DFT results

When Ti9Sc2Al25 (space group Cm) (close pair) is calculated with DFT (r2SCAN), the shortest distance between the two Sc atoms is 2.995 Å.